Calculated properties

clean monoclinic HfO2(001) surface, Cl atom (bonded to 2 Hf of the surface; Cl-surface Hf 2.54 to 2.76 Å) of reacted Si2Cl6 (split into Cl4Si2 (on O) and 2 × Cl (on Hf)), coverage = 0.95/nm2
functional: PBEsol ΔSCF on r2SCAN+rVV10 geometries
remark: not checked against measurements; the surface is metastable, as it has a lower form; other products may be lower
Cl 2p3/2 core-electron binding energy shift (ΔCEBE) relative to Cl bound to Si in an isolated Si2Cl6 molecule: -2.74 eV